First-principles data

Task: estimate the r²SCAN result for Cu2AgZn2 [P4/mbm].
Answer: computed band gap 0.00 eV

Q: What does r²SCAN give for EuCaH2Cl2 [P4mm]?
A: The computed band gap is 0.71 eV.

Task: estimate the r2SCAN+rVV10 result for PdTh2Se4 [Fdd2].
Answer: computed band gap 1.33 eV

Task: estimate the HSE result for SnSrCs2Br6 [P4/mmm].
Answer: computed band gap 1.72 eV

Task: estimate the r²SCAN result for Al2GaCa2 [C2/m].
Answer: computed band gap 0.00 eV

Task: estimate the GW (G₀W₀@r2SCAN) result for Hf3SiO8 [P-43m].
Answer: computed band gap 6.57 eV

Task: estimate the HSE result for Ba6Se5 [C2/m].
Answer: computed band gap 0.00 eV

Task: estimate the r²SCAN result for ZnRhY6 [I4/mmm].
Answer: computed band gap 0.00 eV

Q: What does r²SCAN give for K5TaO5 [C2/c]?
A: The computed band gap is 3.18 eV.

Task: estimate the r²SCAN result for Ga3PdNi2 [P4/mmm].
Answer: computed band gap 0.00 eV

Task: estimate the HSE result for AlYS3 [R-3].
Answer: computed band gap 2.97 eV

Q: What does r²SCAN give for Pa2CuLiS5 [Cmc21]?
A: The computed band gap is 0.26 eV.

Task: estimate the HSE result for K2NaZn2H5C4O14 [P21/c].
Answer: computed band gap 6.40 eV

Task: estimate the HSE result for ReNa3Rb2O6 [C2/m].
Answer: computed band gap 3.55 eV

Task: estimate the r²SCAN result for VNa2CsO4 [I-42m].
Answer: computed band gap 3.98 eV

Q: What does HSE give for Sc3CeRb3Se8 [R-3m]?
A: The computed band gap is 1.88 eV.

Q: What does HSE give for Al2K3Sb3 [Cmcm]?
A: The computed band gap is 1.09 eV.

Task: estimate the HSE result for V2Rb3F7 [I4/mmm].
Answer: computed band gap 3.54 eV

Q: What does r²SCAN give for PtTlRbF6 [P312]?
A: The computed band gap is 2.82 eV.

Task: estimate the HSE result for PuLaRb2Se4 [P2/m].
Answer: computed band gap 2.12 eV

Task: estimate the HSE result for Au2Rb2P2S6 [C2/m].
Answer: computed band gap 2.58 eV

Q: What does HSE give for MnEuNaH6 [F-43m]?
A: The computed band gap is 1.37 eV.

Task: estimate the HSE result for CdCo(AsO4)(OH) [Pnma].
Answer: computed band gap 2.67 eV

Q: What does HSE give for C16H30N2NiO10 [P-1]?
A: The computed band gap is 4.68 eV.